First-principles data

RPBE on rescaled r2SCAN geometries run on TaAl3 (tantalum trialuminide) in I4/mmm, cleavage on the (110) plane, D0₂₂, cleaved between planes 1.36 Å apart, Al-terminated on one face and Ta+Al-terminated on the other (remark: not checked against measurements) finished: relaxed work of separation (both faces together, in the 1×1 cell) = 3.57 J/m²